Computed values

When a free-standing 2D crystal of GeSSe (#156) (3-layer) is calculated with LDA (remark: doubtful), the workfunction is 6.24 eV.